## NaCl-type indium arsenide, substitutional Sc impurity at the In site, substitution level 1/16
PBEsol results
average DOS within approximately ±0.4 eV of the Fermi level: 0.526 states/eV per atom